Computed values

Pt2Ni [I41/amd], (001) surface, 11.4 Å film by r2SCAN -> surface energy per unit area 2.39 J/m^2
(101)-oriented Sc5RhIn4 surface [P4/mmm, no. 123], 12.5-Å-thick slab by r2SCAN -> surface energy per unit area 1.44 J/m^2
LaPt4Zn [F-43m, no. 216], Ag_Pt, 1 in every 16 substituted by HSE06 -> energy of substitution 1.15 eV
δ′-Ti2N, Si_Ti, 1 in every 20 substituted by LDA (remark: doubtful: it includes the strain energy of another functional's geometry) -> energy of substitution 2.87 eV
Sc3GaO [Pm-3m], neutral O vacancy, 40-atom cell, from the pure elements by r2SCAN -> formation energy 7.02 eV
BaSr2Ca3 [P4/mmm] by HSE06 -> computed Eg 0.00 eV
VW4CN4 [P3m1], As substituting for N (site 4 of 4), 1 in 16 by r²SCAN+SOC (remark: doubtful: it includes the strain energy of another functional's geometry) -> energy of substitution 3.62 eV
(11-20)-oriented CoPbO6At surface [P312, no. 149], 7.8-Å-thick slab by r²SCAN+rVV10 -> VBM depth below vacuum 6.26 eV
HfTi3Ga2Si4 [Cm, no. 8] by PBEsol -> average volume per atom 15.2 Å^3/atom
W2AlGe3 [Amm2] by TM (remark: doubtful: it includes the strain energy of another functional's geometry) -> heat of formation -0.16 eV/atom
Ta5W2VC8 [Cm, no. 8] by HSE06 -> mean density of states in a window of roughly ±0.4 eV centred on EF 0.261 states/eV per atom
V4AuC2S [P-6m2, no. 187] by r2SCAN -> lattice constant a 3.039 Å, cell length c 11.81 Å